Simulation summary

| crystal | space group | system | method | remark | result | observed |
|---|---|---|---|---|---|---|
| NbScSnBaO$_6$ | R3m | - | DFT-PBEsol | doubtful | orientationally averaged effective hole mass (harmonic average) 1.074 mₑ | - |
| Sn2BiScSe2S3 | Cm | +3.6% biaxial strain in the (001) plane | DFT-r2SCAN | - | orientationally averaged effective hole mass (harmonic average) 0.406 mₑ; total energy per atom referenced to zero strain 17.56 meV atom⁻¹; ⟨σ$_∥$⟩ (tension positive) 2.739 GPa | - |
| CaS2O7 | P-1 | - | DFT-PBEsol | doubtful | orientationally averaged effective hole mass (harmonic average) 8.792 mₑ | - |
| β-lithium orthotantalate | - | - | DFT-PBEsol | doubtful | orientationally averaged effective hole mass (harmonic average) 1.819 mₑ | - |
| 21H-silicon carbide | - | +2% biaxial strain in the (0001) plane, other dimensions held | r²SCAN+D3(BJ) | - | orientationally averaged effective hole mass (harmonic average) 0.549 mₑ; total energy per atom referenced to zero strain 15.68 meV atom⁻¹; ⟨σ$_∥$⟩ (tension positive) 11.75 GPa | unstrained SiC (6H, P63mc): hole mass = 1 m_e |
| ordered Cd$_{0.375}$Hg$_{0.625}$O | P1 | at 2 GPa | r²SCAN+D3(BJ) | doubtful | orientationally averaged effective hole mass (harmonic average) 1.350 mₑ | - |
| Sn$_2$HfS$_5$Se | Cm | at 1 GPa | DFT (LDA) | doubtful | orientationally averaged effective hole mass (harmonic average) 0.587 mₑ | - |
| Mg$_5$CaAs$_4$ | P-3m1 | - | DFT-PBEsol | - | orientationally averaged effective hole mass (harmonic average) 0.200 mₑ; VRH shear modulus G 30.88 GPa; VRH-averaged elastic modulus E 78.06 GPa; elastic tensor component C$_{11}$ 102.5 GPa; elastic tensor component C$_{12}$ 44.13 GPa | - |
| Al4SiC4 | P63mc | at 4.5 GPa | DFT-r2SCAN | - | orientationally averaged effective hole mass (harmonic average) 1.098 mₑ | - |
| ordered SnS$_{0.5}$Se$_{1.5}$ | Cm | - | r²SCAN+rVV10 | doubtful | orientationally averaged effective hole mass (harmonic average) 0.598 mₑ | - |
| TiZn$_2$Ag$_4$GeS$_8$ | C2 | - | DFT-r2SCAN | - | orientationally averaged effective hole mass (harmonic average) 1.249 mₑ | - |
| C6Cl6 | P21/c | +1% biaxial strain in the (100) plane | TASK | doubtful | orientationally averaged effective hole mass (harmonic average) 4.163 mₑ | - |
| LuAgO2 | P63/mmc | +3.38% shear strain between [0001] and [1-100] | DFT-r2SCAN | doubtful | orientationally averaged effective hole mass (harmonic average) 1.379 mₑ | - |
| PdS$_2$Br$_6$ | P-1 | - | r²SCAN+D3(BJ) | doubtful | orientationally averaged effective hole mass (harmonic average) 1.506 mₑ | - |
| RbB$_3$S$_5$ | P1 | on the lattice of KB3S5 | r²SCAN-L | doubtful | orientationally averaged effective hole mass (harmonic average) 2.857 mₑ | - |
| GaY$_3$O$_6$ | Cmc2$_1$ | +2.4% uniaxial strain along [100], other dimensions held | DFT-PBEsol | doubtful | orientationally averaged effective hole mass (harmonic average) 1.826 mₑ | - |
| BaGa2Se4 | Cccm | +2.25% biaxial strain in the (010) plane, other dimensions held | SCAN | - | orientationally averaged effective hole mass (harmonic average) 0.647 mₑ | - |
| Ag$_8$SiGe$_3$S$_{12}$ | P1 | - | DFT-r2SCAN | - | orientationally averaged effective hole mass (harmonic average) 1.898 mₑ | - |
| ordered InAl$_{0.5}$Ga$_{0.5}$Se$_{3}$ | R3m, rhombohedral | uniaxial strain ∥ [11$\bar{2}$0]: -0.75% | r²SCAN+D3(BJ) | - | orientationally averaged effective hole mass (harmonic average) 0.707 mₑ; total energy per atom referenced to zero strain 0.404 meV atom⁻¹; longitudinal stress in uniaxial tension (+) or compression (−) -0.647 GPa | - |
| C2H7N3O2 | P-1 | at 4 GPa | r²SCAN+rVV10 | - | orientationally averaged effective hole mass (harmonic average) 2.619 mₑ | - |
| tin disulfide | Fd-3m | - | DFT-PBEsol | - | orientationally averaged effective hole mass (harmonic average) 0.799 mₑ | - |
| La3Y2GaO9 | P3m1 | - | DFT-r2SCAN | doubtful | orientationally averaged effective hole mass (harmonic average) 7.560 mₑ | - |
| krypton | P6$_3$/mmc | at 0.5 GPa | DFT (LDA) | - | orientationally averaged effective hole mass (harmonic average) 1.358 mₑ | - |
| Ti$_2$LaKO$_6$ | Amm2 | on the lattice of KLaHf2O6 | TPSS | - | orientationally averaged effective hole mass (harmonic average) 1.393 mₑ | - |